InP | PBEsol+D3(BJ) | hole effective mass mh* harmonically averaged over directions 0.131 mₑ; vs measured: hole mass 0.64 m_e (density-of-states)